First-principles data

compound  space group  case  theory  result
SrHfTeO6  P312  on the lattice of SrPtTeO6  PBEsol  calculated lowest direct band-gap energy E_dir 3.166 eV
NbTaY2O8  Pnc2, no. 30  under 12 GPa  PBEsol  calculated lowest direct band-gap energy E_dir 3.198 eV
K4Ta3NbO12  Im-3m  +2% biaxial strain in the (111) plane  HSE12  calculated lowest direct band-gap energy E_dir 3.622 eV
Cd3STe2  Imm2, no. 44  -  HSE06  calculated lowest direct band-gap energy E_dir 1.461 eV
YScGaN3  Imm2  at 5 GPa  LDA  calculated lowest direct band-gap energy E_dir 1.472 eV
Ga4In3AlAs6Sb2  Pm, no. 6  -  HSE06  calculated lowest direct band-gap energy E_dir 0.278 eV
Sn2CaO5  C2/c, no. 15  -  mBJ  calculated lowest direct band-gap energy E_dir 3.385 eV
C6FI2N3O6  C2  +2% uniaxial strain along [001]  rVV10  calculated lowest direct band-gap energy E_dir 1.805 eV
MgLa2SnO6  R-3  -  HSE06  calculated lowest direct band-gap energy E_dir 6.076 eV
Ba2ZnWO6  Fm-3m  -  WC  calculated lowest direct band-gap energy E_dir 3.117 eV
YGeNO2  I212121, no. 24  -  HSE06  calculated lowest direct band-gap energy E_dir 2.513 eV
Mg4Hg3Se3Te4  R3m  on the lattice of Cd4Hg3Se3Te4  HSE06  calculated lowest direct band-gap energy E_dir 0.843 eV
C2H12F6N6Ti  C2/m, no. 12  +1.2% biaxial strain parallel to (001)  r2SCAN+rVV10  calculated lowest direct band-gap energy E_dir 3.247 eV
PdCs2O2  Immm, no. 71  -  r2SCANh  calculated lowest direct band-gap energy E_dir 2.241 eV
SnCd2Cu4SiS2Se6  Cm, no. 8  uniaxial strain ∥ [001]: +2%  HSE06  calculated lowest direct band-gap energy E_dir 1.183 eV; strain-induced change in total energy 1.841 meV/atom; uniaxial normal stress (compression negative) 1.346 GPa
RbPbBi  P63mc  +2% biaxial strain in the (11-20) plane  evGW0@r2SCAN  calculated lowest direct band-gap energy E_dir 0.553 eV